Calculated properties

r²SCAN+rVV10 predicts that Al3BAs4 (P-43m, No. 215) (remark: doubtful: it includes the strain energy of another functional's geometry) has a mixing enthalpy with respect to F-43m BAs and F-43m AlAs of 144.3 meV per atom. r2SCAN meta-GGA gives Al3GaSbAs3 (R3m, No. 160) a ρ of 4.229 g/cm³, a mean nearest-neighbour distance of 2.495 Å, a length of lattice vector a of 8.207 Å, a c-axis length of 10.04 Å, an average bond length from Al to its 4 closest atoms of 2.512 Å and an average bond length from Ga to its 4 closest atoms of 2.517 Å. PBE0@PBE gives Ge5Si(100) surface (I-4m2, No. 119) (4.0-Å-thick slab passivated with hydrogen) a computed energy band gap of 3.3 eV. WC gives the (11-20) surface of CuPt-ordered InAlP2 (R3m) (6.1 Å film) an IP of 5.6 eV. DFT-LDA gives a sheet of Ge3Sb6SeS2Te9 (remark: doubtful) an IP of 5.1 eV. DFT-LDA gives Ca3BN3(110) surface (P4/mmm, No. 123) (slab thickness = 12.6 Å) (remark: doubtful: it includes the strain energy of another functional's geometry) an E_surf of 0.8 J m-2. PET-OMat-S (machine-learned potential) gives GeSi4C(11-20) surface (P3m1, No. 156) (slab thickness = 7.2 Å) an E_surf of 0.8 J m-2. PET-OMAD-S (machine-learned potential) predicts that monoclinic AlNbO4(100) surface (slab thickness = 11.6 Å) has an E_surf of 1.4 J m-2. r²SCAN+D3(BJ) gives cadmium at the antimony position (site 1 of 2) in Bi2Sb2STe5 (Cm, No. 8) (1-in-6 replacement) a length of lattice vector a of 7.386 Å, a unit-cell parameter b of 4.266 Å, a c-axis length of 20.33 Å, a mean distance between the dopant and its 6 nearest neighbours of 3.058 Å and a relative variation of the volume per atom of -1.164 %. DFT (PBE) predicts that a neutral gallium vacancy defect in Ti2GaAs3 (P-6m2, No. 187) (cell size N_atoms = 24) has a mean density of states in a window of roughly ±0.4 eV centred on E_F of 0.468 states/eV per atom. PBE+D3(BJ) predicts that a sheet of MoReS4 (Pmma, No. 51) (layer count 1) has a mean nearest-neighbour distance of 2.390 Å, a thickness between the outermost atoms of 3.312 Å, a length of lattice vector a of 3.096 Å and a unit-cell parameter b of 5.484 Å. rev-vdW-DF2 predicts that the (100) surface of PtNiGe2 (Pmn21) (3.6 Å film) has an E_vac − E_F of 5.1 eV.